First-principles data

tetragonal Mg2ScTiRh2Pt2 in No. 111
functional: PET-OMAD-S (machine-learned potential)
mean atomic volume: 15.2 Å3/atom